First-principles data

compound; space group; case; theory; remark; result; experiment
K2TaSbO6; #225; -; DFT (r2SCAN); -; formation enthalpy -2.3 eV per atom; -
PtCu2Al; Cmmm; -; RPBE; doubtful: it includes the strain energy of another functional's geometry; formation enthalpy -0.3 eV per atom; -
AuGaSeTe; R3m; -; PBE+D3(BJ); -; formation enthalpy -0.1 eV per atom; -
CsKPb2Cl6; #123; -; DFT (PBE); -; effective mass of electrons 0.27 m0; -
MnFePt6; #123; (100) plane strained biaxially by +1.5%; DFT (PBEsol); -; "cell length c 7.860 Å; crystallographic density D_x 18.17 g cm⁻³; avg. NN distance r_NN 2.720 Å; minimum distance from Mn to its nearest neighbors 2.730 Å; longest Mn–X distance (X = first-shell neighbor) 2.789 Å"; -
FeAl; Pm-3m; -; revPBE; -; net spin moment 0.3 μB per atom; -
GeHfCSn; P3m1; -; DFT (PBE); doubtful; DOS near E_F (about ±0.4 eV) 0.371 states/eV per atom; -
FeB-type MnB; #62; at a pressure of 3 GPa; DFT (PBEsol); -; calculated bandgap energy 0.0 eV; MnB (Pnma) at ambient pressure: band gap 0 eV (a metal, no gap)
TiMoS4; #187; (0001) plane strained biaxially by -4.5%; GFN1-xTB (tight binding); doubtful: it relaxed to a cell whose proportions differ from the given one's by over 8%; V/N 16 Å^3/atom; -
CdS; P63mc; -; DFT (PBE); -; calculated E_g (direct) 1.054 eV; CdS (zincblende, F-43m): band gap 2.4 eV (300 K, direct)
In6Se; R-3m; -; DFT (PBEsol); -; formation enthalpy 0.1 eV per atom; -
SrSc2HfO6; #155; at a pressure of 12 GPa; DFT (PBEsol); -; calculated E_g (direct) 2.910 eV; -
Hf3TiN2; #38; -; MACE-MPA-0 (machine-learned potential); -; lowest optical phonon frequency at Γ (imaginary shown as negative) 39.47 cm-1; -
ReSTe; #160; -; PBE+D3(BJ); -; bulk modulus B 54 GPa; -
Sb8Se3S; P3m1; on the lattice of Bi8Se3S; DFT (LDA); doubtful; DOS near E_F (about ±0.4 eV) 0.467 states/eV per atom; -
WHfS2Se2; #6; -; r2SCAN+D3(BJ); -; DOS near E_F (about ±0.4 eV) 0.440 states/eV per atom; -